Calculated properties

Calculations on trigonal Ga3PSb2 in P3m1 with PET-OMat-S (machine-learned potential) yield a volume of 26.9 Å³ per atom. With PBEsol, we obtain for rhombohedral Cd2Ge2N3Br3 in R3 a computed band gap of 0.00 eV. Calculations on tetragonal BaTiO3 in P4mm with PBEsol+U (remark: doubtful) yield a lowest optical phonon at the zone centre (negative if imaginary) of 128.9 cm⁻¹. Calculations on skutterudite IrSb3 (-2.4% axial strain along [111] at fixed cross-section) with r²SCAN yield an energy relative to the unstrained cell of 8.872 meV/atom and a uniaxial stress, positive in tension of -4.747 GPa. Calculations on Nb2CN in I4/mmm with PBE yield a volume of 11.1 Å³ per atom. Calculations on rhombohedral ScInN2 (scandium indium nitride) in R-3m with MACE-MPA-0 (machine-learned potential) yield a shear modulus (Hill average) of 93.85 GPa, a Young's modulus (Hill average) of 235.1 GPa, an elastic constant C11 of 338.1 GPa, an elastic constant C12 of 111.2 GPa, an elastic constant C13 of 72.11 GPa and an elastic constant C33 of 257.1 GPa. With r²SCAN, we obtain for trigonal LiAuSn2 intermetallic in P-3m1 (-0.5% strain applied along the [0001] axis) a density of states within about 0.2 eV of the Fermi level of 0.334 states/eV per atom and a mean Fermi velocity of 10.11 10⁵ m/s. With PBEsol, we obtain for phenacite-type Ge3N4 (+3.6% axial strain along [1-100] at fixed cross-section) a uniaxial stress, positive in tension of 10.34 GPa. With PET-OMat-S (machine-learned potential), we obtain for rhombohedral Sn3GeSi in R3m (-2% biaxial strain parallel to (0001)) an energy relative to the unstrained cell of 8.057 meV/atom and a mean in-plane stress, positive in tension of -2.157 GPa. Calculations on Cr6GaBi in P-6m2 with LDA (remark: doubtful) yield a formation energy of 0.37 eV per atom. Calculations on rhombohedral Al7Te10 (aluminum telluride) in R32 (+0.5% biaxial strain parallel to (10-10)) with PBEsol (remark: doubtful: the k-points may have missed a band edge, or a crossing of bands) yield an electron effective mass of 0.73 electron masses. With AM05, we obtain for tetragonal CrSi2 (chromium silicide) in I4/mmm (remark: doubtful: it includes the strain energy of another functional's geometry) a formation energy of -0.53 eV per atom. When CrSi2 (C40, P6222) is measured, the formation enthalpy is -24 kcal/mol.